clean Si(001)-2×1 with +3.0% in-plane biaxial strain, reaction Ge2H6(g) → GeH3* + GeH3* (dissociative adsorption; the two halves go to facing atoms of two dimer rows) at whichever two nearby dimer atoms give the lowest path (bare Si and bare Si), 2.51 nm² slab cell by r²SCAN+rVV10 => TS bond distance Ge-Si, shorter of the two bonds formed in the reaction 2.75 angstrom, distance between Ge and Si at the transition state, the longer of two bonds the reaction forms 3.14 angstrom, TS bond length of the Ge–Ge bond that is cleaved 2.60 angstrom, ν_i(TS), lower bound 115 1/cm